Calculated properties

* S7 Te1 W3 Zr1 (space group P3m1), under an applied pressure of 2 GPa: TM (remark: doubtful: the average over energy may be far from the value at the Fermi level itself, and can even change the other way) density of states within about 0.4 eV of the Fermi level 0.158 states/eV per atom